[r2SCAN meta-GGA] WNiRu (Ama2): formation energy from the elements = 0.01 eV atom⁻¹
[r2SCAN+U] LuNiO2 (P21/m): formation energy from the elements = -2.47 eV atom⁻¹
[r2SCAN meta-GGA] SrGaS3 (Cmmm): formation energy from the elements = -1.28 eV atom⁻¹
[r2SCAN+U] LiCrO2 (Cmc21): formation energy from the elements = -2.38 eV atom⁻¹
[r2SCAN+rVV10] Cs2SrSnI6 (P21/c): formation energy from the elements = -1.49 eV atom⁻¹
[r2SCAN meta-GGA] Sr5O4 (R-3m): formation energy from the elements = -2.57 eV atom⁻¹
[r2SCAN meta-GGA] Ca2Mg3CdNiS7 (P1): formation energy from the elements = -1.52 eV atom⁻¹
[r2SCAN meta-GGA] LaPt4Tl (P63mc): formation energy from the elements = -0.75 eV atom⁻¹
[r2SCAN meta-GGA] CaYMnFeC4 (Pmm2): formation energy from the elements = -0.20 eV atom⁻¹
[r2SCAN+rVV10] Zr2O4(CO2) (R-3m): formation energy from the elements = -2.81 eV atom⁻¹
[r2SCAN+rVV10] DyAl2PBr6 (P3): formation energy from the elements = -1.40 eV atom⁻¹
[r2SCAN meta-GGA] TlBiO4 (Pmc21): formation energy from the elements = -0.76 eV atom⁻¹
[r2SCAN meta-GGA] NaCaNbSiO6 (R3): formation energy from the elements = -2.92 eV atom⁻¹
[r2SCAN meta-GGA] Sn2GeSi (P3): formation energy from the elements = 0.07 eV atom⁻¹
[r2SCAN meta-GGA] NbMnCo (Cmcm): formation energy from the elements = -0.09 eV atom⁻¹
[r2SCAN meta-GGA] AgMg2F6 (C2/m): formation energy from the elements = -2.94 eV atom⁻¹
[r2SCAN+rVV10] Ge3MoN4 (P-1): formation energy from the elements = -0.29 eV atom⁻¹
[DFT (PBEsol)] TaCr2C2P (P63/mmc): formation energy from the elements = -0.40 eV atom⁻¹
[r2SCAN+rVV10] ZnCr2ZrSe6 (Imma): formation energy from the elements = -1.04 eV atom⁻¹
[r2SCAN meta-GGA] ZrB3 (Pmma): formation energy from the elements = -0.74 eV atom⁻¹
[r2SCAN+U] MgNiO2 (R-3m): formation energy from the elements = -2.14 eV atom⁻¹
[r2SCAN meta-GGA] TaRh3Si (P2/m): formation energy from the elements = -0.69 eV atom⁻¹
[r2SCAN+rVV10] La2FeTe4 (I4/mmm): formation energy from the elements = -1.32 eV atom⁻¹
[r2SCAN+U] Li2GaMoO4 (P2/c): formation energy from the elements = -2.15 eV atom⁻¹
[rev-vdW-DF2] K2Sn2Se3 (P213): formation energy from the elements = -0.84 eV atom⁻¹
[r2SCAN meta-GGA] Nb3C2N (P63/mmc): formation energy from the elements = -0.80 eV atom⁻¹
[r2SCAN meta-GGA] Hf2TiN4 (P2/c): formation energy from the elements = -1.76 eV atom⁻¹
[r2SCAN+U] Cu5FeGa6O13 (P-6m2): formation energy from the elements = -1.62 eV atom⁻¹
[r2SCAN+rVV10] Y2C3Sb (P1), no spin: formation energy from the elements = -0.58 eV atom⁻¹
[r2SCAN meta-GGA] TiTaMn3Co (P63mc), no spin: formation energy from the elements = -0.02 eV atom⁻¹
[r2SCAN meta-GGA] Sc2Re (Fd-3m): formation energy from the elements = 0.01 eV atom⁻¹
[r2SCAN meta-GGA] CaHfO (Pmmn): formation energy from the elements = -2.11 eV atom⁻¹